Computed values

Compound, Symmetry, System, Theory, Remark, Result
pristine (111) facet of Au, -, "ordered monolayer of the thiol C11H25NS (R-SH → RS* + ½ H2, R = 11-aminoundecyl), molecular coverage 5.49 nm⁻², 2 per periodic cell", rev-vdW-DF2, this kind of calculation missed its lab check; without the metal adatoms that real thiolates bind; such tilts were far too large; without the herringbone reconstruction, average chain tilt angle with respect to the surface normal 26 degrees
gaseous PBr, -, name: phosphorus monobromide, PBE0-D3(BJ)//ωB97X-D3(BJ), not checked against measurements, vertical ionization energy 9.18 eV; adiabatic ionization potential 9.06 eV; vertical electron affinity 1.08 eV; adiabatic electron affinity (EA_a) 1.21 eV; negative-ion vertical detachment energy 1.32 eV
Cr + Fe system (two neutral atoms in free space), -, "most stable electronic state found, E = 0 for the dissociated atoms", scalar-relativistic LDA, not checked against measurements, pair interaction energy at an interatomic distance of 0.5 Å 1066.4 eV; pair interaction energy at an interatomic distance of 0.6 Å 531.3 eV; pair interaction energy at an interatomic distance of 0.7 Å 280.7 eV; pair interaction energy at an interatomic distance of 0.8 Å 156.2 eV; pair interaction energy at an interatomic distance of 0.9 Å 88.16 eV; pair interaction energy at an interatomic distance of 1 Å 48.42 eV
the reaction CCO* → CO* + C* on Ir(111), -, -, optB88-vdW//rev-vdW-DF2, not checked against measurements, "surface reaction energy ΔE, each adsorbate in its own cell -0.74 eV"
Co, "P63/mmc, #194", "(0001) cleavage through a layer of substitutional Sb on Co sites, Sb areal density 4.78 nm⁻², i.e. 1 per 4 in-plane primitive cells, uncharged cell, interlayer spacing 1.98 Å at the cut", DFT (PBEsol), -, normal traction T_n at rigid opening δ = 0.25 Å 24.0 GPa; normal traction T_n at rigid opening δ = 0.45 Å 29.3 GPa; normal traction T_n at rigid opening δ = 0.49 Å 29.3 GPa; normal traction T_n at rigid opening δ = 0.65 Å 28.2 GPa; normal traction T_n at rigid opening δ = 0.9 Å 23.7 GPa; normal traction T_n at rigid opening δ = 1.4 Å 13.4 GPa
"Ag/InSe monolayer with one upper-face Se monovacancy (one Ag atom, no substrate)", -, -, rev-vdW-DF2 on r2SCAN+rVV10 geometries, not checked against measurements, "energy barrier for penetration through the sheet from above, measured from the landing site 1.24 eV; permeation barrier through the sheet from the lower side, relative to the adsorption site where the atom lands 0.66 eV"
gaseous POF2, -, name: difluorooxophosphorus, CCSD(T)//ωB97X-D3(BJ), not checked against measurements, vertical ionization energy 11.28 eV; adiabatic ionization potential 9.98 eV; vertical electron affinity 2.45 eV; adiabatic electron affinity (EA_a) 3.28 eV; negative-ion vertical detachment energy 3.98 eV
bare (100) face of MgO, -, "F atom (bonded to Mg of the surface; accepting an H bond from O) of reacted HF (split into F (on Mg) and H (on O)), coverage = 0.71/nm2", HSE06 ΔSCF on r2SCAN+rVV10 geometries, "its lab check passed, but had no case like this; other products may be lower", F 1s XPS binding energy referred to the vacuum level of the surface before adsorption and calibrated to a single measured peak 687.76 eV